Calculations on a shorted capacitor of polar (Pca21) Hf0.5Zr0.5O2 (111) between Ru(0001) electrodes (6 cation planes thick, ordered alloy, hcp Ru strained to fit the film, abrupt single-domain model, polarization counted from cubic fluorite, with 1/2 N added for each outermost cation at its top interface, polarized toward the top interface, at the interface that the polarization points away from) with r2SCAN+rVV10 (remark: not checked against measurements) yield an areal number density of film Hf to electrode Ru contacts of 15.5 per nm², a length of the shortest contact between hafnium in the film and ruthenium in the electrode of 2.99 angstrom and a mean contact distance between the film's hafnium and the electrode's ruthenium atoms of 3.43 angstrom.